According to MACE-MPA-0 (machine-learned potential), PdFeCu$_3$Ni$_2$ (space group P1, #1) has a Hill shear modulus of 60.25 GPa, a modulus of elasticity (Hill average) of 160.5 GPa, an ω$_{max}$(Γ) of the simulation cell of 226.7 cm^-1, a formation energy referenced to the P$\bar{1}$ phases of PdCu$_4$Ni$_2$ and PdFe$_4$Ni$_2$ of 2.810 meV atom⁻¹, a ν (Hill average) of 0.332 and a polycrystalline longitudinal sound velocity of 5.133 km s⁻¹.

At the HSE06 level, vanadium at the Ti position in Ti$_4$As$_3$ (space group I$\bar{4}$3d, #220) (site fraction 1/16) shows an average DOS within approximately ±0.4 eV of the Fermi level of 0.567 states/eV per atom.

At the GGA-PBEsol level, CoPtZn$_2$ (space group P4/mmm, #123) shows an average DOS within approximately ±0.4 eV of the Fermi level of 0.781 states/eV per atom, a spin polarization ratio near the Fermi energy of -59.14 % and a maximum spin magnetic moment on a single atom of 0.967 μ_B.

At the r²SCAN level, the (110) surface of CeSi$_2$ (cerium disilicide) (space group I4$_1$/amd, #141) (film 8.6 angstroms in thickness) shows a surface energy of 1.0 J/m2.

According to HSE06, Mo$_2$As$_2$P (space group Cm, #8) has a volume of 16 Å3/atom.

According to r²SCAN, Si at the Al position (site 3 of 4) in ScHf$_3$Al$_8$ (space group P3m1, #156) (site fraction 1/24) has a substitutional energy of 0.2 eV.

According to r²SCAN, the (100) surface of Mg$_4$AgCu (space group I422, #97) (film 9.7 angstroms in thickness) has a surface energy of 1.1 J/m2.

At the rev-vdW-DF2 level, Sn at the Nb position in CrNbCN (space group R3m, #160) (site fraction 1/7) shows an average DOS within approximately ±0.4 eV of the Fermi level of 0.452 states/eV per atom, a spin polarization ratio near the Fermi energy of 26.46 %, a net spin magnetization integrated over the cell of 14.33 μ_B and a maximum spin magnetic moment on a single atom of 2.321 μ_B.

According to HSE06, the (11$\bar{2}$0) surface of In$_4$P$_3$Sb (space group R3m, #160) (film 8.5 angstroms in thickness) has a theoretical E$_g$ (direct) of 1.659 eV.

At the HSE06 level, Ba$_2$Sn$_2$S$_5$O (space group I4/mmm, #139) (remark: doubtful: it includes the strain energy of another functional's geometry) shows a formation energy referenced to the Pm$\bar{3}$m phases of BaSnO$_3$ and BaSnS$_3$ of 40.36 meV atom⁻¹.

At the r2SCAN+D3(BJ) level, a free-standing 2D crystal of Sc$_2$Sb$_2$Se$_3$Te$_3$ (space group Cm, #8) (3 layers thick) shows a cleavage energy of 0.5 J/m2.

According to GGA-PBEsol, Ta$_6$W$_5$Ru (space group Immm, #71) has a volume of 16 Å3/atom.

At the LDA level, NaHgSe (space group C2/m, #12) shows a theoretical E$_g$ (direct) of 1.348 eV.

According to r2SCAN+rVV10, a free-standing 2D crystal of CoTeI has a workfunction of 5.3 eV.

According to r²SCAN, Ge at the Si position (9-fold site) in MgRh$_6$Si$_4$ (space group P$\bar{6}$m2, #187) (site fraction 1/12) has an average DOS within approximately ±0.4 eV of the Fermi level of 0.367 states/eV per atom.

At the AM05 level, a neutral Sc interstitial in Y2Sc2GaN5 (space group R-3m) (30-atom cell, from the pure elements) (remark: doubtful: it includes the strain energy of another functional's geometry) shows a formation energy E$_f$ of 0.7 eV.

According to r2SCAN+rVV10, Mg$_2$AgGaSe$_4$ (space group I$\bar{4}$2m, #121) has a volume of 25 Å3/atom.

At the LDA level, a free-standing 2D crystal of RhTeCl (space group C2/m, #12) (3 layers thick) shows an E$_{vac}$ − E$_{VBM}$ of 5.4 eV.

At the r2SCAN+rVV10 level, MnPd$_2$Pt$_2$Zn$_3$ (space group Pmmm, #47) shows a theoretical band-gap energy of 0.0 eV.

According to r²SCAN, the (010) surface of B$_4$NP$_2$As (space group Cm, #8) (film 6.1 angstroms in thickness) has a surface energy of 0.5 J/m2.

According to r²SCAN, a neutral Cu-on-Ga antisite in LaCuZnGa2 (space group I-4m2) (25-atom cell) has an average DOS within approximately ±0.4 eV of the Fermi level of 0.470 states/eV per atom.

According to HSE06, Zn at the Al position (site 1 of 3) in WAl$_5$ (space group P6$_3$22, #182) (site fraction 1/40) has an average DOS within approximately ±0.4 eV of the Fermi level of 0.139 states/eV per atom.

At the PET-MAD-S 1.6 (machine-learned potential) level, Rb4SeTe (space group R-3m) shows a single-crystal elastic constant C44 of 7.03 GPa, a ν (Hill average) of 0.297, a polycrystalline longitudinal sound velocity of 2.607 km s⁻¹, a polycrystalline shear wave velocity of 1.400 km s⁻¹ and a θ$_D$ from elastic constants of 128.8 K.

At the HSE06 level, a free-standing 2D crystal of Sc$_2$CF$_2$ shows a theoretical largest eigenvalue gap in the neighborhood of the Fermi level of 1.885 eV and a theoretical E$_{LUMO}$ − E$_{HOMO}$ of 1.885 eV.